According to r2SCAN, an O atom (neighbours Zn at 2.03 Å (which has 4 O), In at 2.06 Å (3 O), In at 2.08 Å (5 O); 5.52 Å from the defect) at an O vacancy holding one H (charge 0; as H on metal; the missing O was bonded to 1 In, 1 Ga and 1 Zn; nearest metals In at 2.1 Å, Zn at 2.1 Å, Ga at 3.0 Å, Ga at 3.5 Å and Zn at 3.7 Å) in amorphous InGaZnO4 of low density (4.75 g/cm³) (remark: a learned potential made the glass; this form is never the stable one in HSE06) has a s contribution to the local spin moment in the PAW sphere of 0.008 electrons and an α minus β p-electron population in the atom's PAW sphere of 0.111 electrons.